Computed values

We ran DFT (r2SCAN) on Lu incorporated on the Sc sublattice in Cu4 Rh1 Sc1 (space group F4̄3m) (1 out of 4) and found that its substitution energy is -0.03 eV.
We ran PET-OMat-S (machine-learned potential) on an Au2 Cu3 In1 Sn6(101̄0) slab (space group P3̄m1) (thickness t = 11.2 Å) and found that its surface energy is 0.54 J m⁻².
We ran r2SCAN+D3(BJ)+SOC on a neutral N interstitial in K3ZrNb2O9 (space group P-3m1) (30-atom cell) (remark: doubtful: the average over energy may be far from the value at the Fermi level itself, and can even change the other way) and found that its DOS near EF (about ±0.4 eV) is 0.092 states/eV per atom.
When a (110) film of Ti3 V1 (ca. 11 Å thick, outermost titanium exchanged for zirconium) is calculated with hybrid DFT (HSE06) (remark: doubtful: the average over energy may be far from the value at the Fermi level itself, and can even change the other way), the DOS near EF (about ±0.2 eV) is 0.718 states/eV per atom.
We ran DFT (PBEsol) on Ca5Ir3S4O8 (space group Amm2) and found that its average distance from each atom to its closest neighbor is 2.161 angstrom and its unit cell dimension a is 3.286 angstrom.
We ran DFT (r2SCAN) on the (100) surface of Sr2CaZn9 (space group C2/m) (13.5 Å film) and found that its surface energy is 0.67 J m⁻².
When a La2 Pd6 Sn1(101̄1) slab (space group P3̄m1) (thickness t = 7.7 Å) is calculated with DFT (PBEsol), the surface energy is 1.17 J m⁻².
When a Ti1 Zn1 Zr4(101) slab (space group P4/mmm) (thickness t = 12.0 Å) is calculated with GAM (remark: doubtful: it includes the strain energy of another functional's geometry), the surface energy is 2.17 J m⁻².
We ran hybrid DFT (HSE06) on Bi3 In3 Se1 Te5 (space group Cm) and found that its hole effective mass (harmonic mean over directions) is 0.160 m_e.
When In incorporated on the Al sublattice in Al1 Au1 Lu1 (space group P31m) (1 out of 9) is calculated with DFT (r2SCAN), the substitution energy is 0.26 eV.
When vanadium incorporated on the Nb sublattice (site 3 of 3) in Ba1 Nb7 O9 (space group P4/mmm) (1 out of 14) is calculated with PET-MAD-S 1.6 (machine-learned potential), the substitution energy is 0.27 eV.
We ran DFT (r2SCAN) on Lu1 S2 (space group C2/m) and found that its elastic Debye temperature θD is 296.6 K.
We ran EAM (force field) on an Ag5 Al1(101̄0) slab (space group P6̄2m) (thickness t = 12.8 Å) and found that its surface energy is 1.09 J m⁻².
We ran HISS on a neutral Cr monovacancy in Cr1 Pt6 Sb1 (space group P4/mmm) (periodic cell with 32 atoms) and found that its DOS near EF (about ±0.4 eV) is 0.314 states/eV per atom, its spin polarization near the Fermi level is -1.53 %, its cell spin magnetic moment is 16.94 Bohr magnetons and its largest atomic spin magnetic moment is 3.518 Bohr magnetons.
When Au substituting for Cu in AgCuF6 (space group R-3) (1 in 4) is calculated with r2SCAN+rVV10, the substitution energy is 1.83 eV.
We ran PET-MAD-S 1.6 (machine-learned potential) on neutral H at an interstitial site in As2 In8 P5 Sb1 (space group Amm2) (pure-element reservoirs, 32-atom supercell) and found that its E_form is 0.89 eV.
We ran PBEsol+DMFT on MgFeC2O6 (space group R-3) and found that its max. long-lived d moment (PM state) is 3.868 Bohr magnetons and its max. instantaneous d moment is 3.885 Bohr magnetons.
We ran rev-vdW-DF2 on neutral interstitial Se in Se5 Ta1 Te3 W3 (space group P3m1) (periodic cell with 48 atoms) (remark: doubtful: the cells may differ in a second way, such as a distortion that only some of them made, so their differences needn't come from the stated change) and found that its DOS near EF (about ±0.4 eV) is 0.387 states/eV per atom.
We ran hybrid DFT (HSE06) on C incorporated on the O sublattice in Nb6 O1 (space group C2/m) (1 out of 4) and found that its DOS near EF (about ±0.4 eV) is 0.555 states/eV per atom.
We ran DFT (r2SCAN) on Hf incorporated on the Zr sublattice in Ag1 N1 Ti2 Zr1 (space group P4/mmm) (with 12.5% hafnium) and found that its unit cell dimension a is 4.152 angstrom, its cell parameter along the c axis is 4.444 angstrom, its mean dopant–neighbour distance over the 2 closest atoms is 2.199 angstrom and its relative variation of the volume per atom is -0.191 %.
We ran hybrid DFT (HSE06) on a Li1 Ru1 Si1 Ta1(110) slab (space group F4̄3m) (thickness t = 14.8 Å) and found that its work function φ is 3.43 eV.
When a Cl5 Cs2 Nb1 Se1(100) slab (space group I4mm) (thickness t = 10.9 Å) is calculated with HSE12, the calculated band gap Eg is 3.09 eV.
When the (101) surface of BaZnSe2 (space group P42/m) (4.3 Å film) is calculated with DFT (PBEsol), the ionization potential is 5.12 eV.
When In incorporated on the Ga sublattice (site 4 of 5) in Al1 Ga5 N1 P5 (space group Pm) (1 out of 10) is calculated with hybrid DFT (HSE06) (remark: doubtful: it includes the strain energy of another functional's geometry), the substitution energy is 0.63 eV.
When In incorporated on the Zn sublattice in Ca1 Hf2 N4 Zn1 (space group Cmcm) (1 out of 4) is calculated with optB88-vdW (remark: doubtful: it includes the strain energy of another functional's geometry), the substitution energy is 2.77 eV.
When As1 Co3 P2 Sc6 (space group C2) is calculated with DFT (PBEsol), the bulk modulus B0 is 115 GPa.
We ran DFT (PBEsol) on KPbBi (space group P63mc) and found that its volume per atom is 39.0 Å³ per atom.
When Pd20 Te7 (space group R3̄) is calculated with AM05, the DOS near EF (about ±0.4 eV) is 0.438 states/eV per atom.
When Cu1 Ta2 (space group Fmmm) is calculated with BEEF-vdW, the DOS near EF (about ±0.4 eV) is 0.778 states/eV per atom.
When the (0001) surface of Pt3Ag2 (space group R-3m) (11.7 Å film) is calculated with EAM (force field), the surface energy is 2.85 J m⁻².
When Si incorporated on the Al sublattice in Al1 N1 Y3 (space group Pm3̄m) (1 out of 8) is calculated with DFT (PBEsol), the substitution energy is -0.25 eV.
We ran DFT (r2SCAN) on a neutral Cu-on-Pd antisite (site 1 of 3) in Cu1 O6 Pd3 (space group R3) (pure-element reservoirs, 40-atom supercell) and found that its E_form is -0.52 eV.